W(110) (clean surface), isopropoxodimethylaluminium adsorbed on a full inhibitor layer of butanethiol (bound by BuSH → C4H9S* + ½ H2; 6.1 per nm²), less one molecule per cell,, 1.48 nm² supercell by r2SCAN+rVV10 (remark: the reference layer relaxed to a lower form) → nearest-neighbour distance from the molecule's Al to inhibitor H 2.56 Å, vertical distance of the precursor's Al above the undisturbed layer's highest heavy atom 1.8 Å, net molecular charge in the adsorbed state (Bader partitioning) 0.01 e